[HSE06 hybrid DFT] Sr2LuTa3O11 in P2_1/m, monoclinic: volume = 12.7 A^3/atom
[r2SCAN meta-GGA] Fe8Rh11 in I4/mmm, tetragonal: enthalpy of formation = -0.16 eV atom⁻¹
[r2SCAN meta-GGA] CsTl2LaO5 in P4/mmm, tetragonal: volume = 17.4 A^3/atom
[G0W0@r2SCAN, before the exciton] Li2BaSrH6 in Fm-3m, cubic: one-shot GW bandgap before subtracting the exciton binding energy = 4.12 eV
[r2SCAN+rVV10] K2ReBr2Cl4 in I4/mmm, tetragonal: ρ = 3.83 g/cc, E_compound − E_competing phases = 5 meV/atom, atomization energy per atom = 3.48 eV atom⁻¹
[r2SCAN+D3] RbSbAsF7 in P1, triclinic: volume = 17.4 A^3/atom
[r2SCAN+rVV10] La6OsI10 in P-1, triclinic: maximum local magnetic moment = 0.13 μB
[r2SCAN meta-GGA] Sr7Fe2Se10 in C2/m, monoclinic: ρ = 4.54 g/cc, atomization energy per atom = 4.27 eV atom⁻¹
[r2SCAN meta-GGA] (H3O)H2SO4(HSO4)·H2O in P1, no spin: ρ = 1.89 g/cc
[HSE06 hybrid DFT] Rb4BiSbCl12 in R-3m, rhombohedral: calculated minimum direct band gap = 1.22 eV
[PBE0] Sr2ThF8 in I4/mmm, tetragonal: volume = 17.8 A^3/atom
[r2SCAN meta-GGA] Cu2MgO4 in R-3m, rhombohedral: ρ = 5.18 g/cc, atomization energy per atom = 4.10 eV atom⁻¹
[r2SCAN meta-GGA] YCo4B in P6/mmm, hexagonal, without spin polarization: calculated band gap E_g = 0.00 eV
[r2SCAN+rVV10] AgSb2F12 in P-1, triclinic (remark: the magnetic order is undecided): total magnetic moment per atom = 0.00 μB per atom
[r2SCAN+U] MnHfF6 in R-3: ρ = 4.46 g/cc, E_compound − E_competing phases = -2 meV/atom [experiment: MnHfF6 (Fm-3m): density = 4.25 g/cm³ (X-ray density, X-ray powder diffraction)]
[r2SCAN meta-GGA] Cs3VO(CO3)(O2)2 in Cm, monoclinic: ρ = 3.97 g/cc, E_compound − E_competing phases = 48 meV/atom, atomization energy per atom = 4.66 eV atom⁻¹